## unsupported (10$\bar{1}$0) nanosheet of 6 cation layers taken from the wurtzite polymorph of AlN (P6_3mc), unpassivated slab, 3×2 in-plane supercell, 1 Ga in place of Al per 92 Å², dopants mid-slab
r2SCAN on r2SCAN+rVV10 geometries results
remark: not checked against measurements
solution energy (taking up wurtzite GaN and giving off wurtzite AlN): 0.046 eV per Ga
magnitude of the dopant-induced change in the vacuum potential step across the slab: 0.00 eV

## a free-standing (110) film of 6 cation layers cut from rutile (P42/mnm) TiO2, 2×1 cell, bare, doped with 2 Ga for Ti and 1 O vacancy per 38 Å² cell, dopants in the outermost cation layer
one-shot HSE06 on r2SCAN+rVV10 orbitals and geometries results
remark: not checked against measurements
solution energy (taking up β-Ga2O3 and giving off rutile TiO2): 0.582 eV per Ga

## Pca2_1 Hf$_{0.5}$Zr$_{0.5}$O$_2$ (100) slab in vacuum (6 cation layers), P along c, Hf/Zr alternating planes, 1×2, bare, 2×Ga_Hf and 1×V_O per 51 Å² cell, dopants in cation layer 2 from the undoped film's lower-vacuum-level face
LDA on r2SCAN+rVV10 geometries results
remark: not checked against measurements; the doped film is only metastable
solution energy per Ga, taking up β-Ga$_2$O$_3$ and giving off monoclinic HfO$_2$: 0.449 eV per Ga
change in the vacuum-level step ΔE$_{vac}$ due to doping (high-E$_{vac}$ minus low-E$_{vac}$ surface, labeled before doping): -0.04 eV